Simulation summary

At the r2SCAN+SOC level, neutral copper at an interstitial site (Cu_i) in rhombohedral Ga7P6As (R3m, #160) (42-atom cell, μ_i = μ_i(pure element)) (remark: doubtful: it includes the strain energy of another functional's geometry) shows a defect formation energy of 2.39 eV.

According to DFT-r2SCAN, neutral magnesium on the rhodium site (Mg_Rh) in orthorhombic CaMg4Rh (Pmma, #51) (supercell size: 24 atoms) has a mean outward shift of the defect site's first shell of neighbours of 0.173 Å and a largest shift of a host atom of 0.240 Å.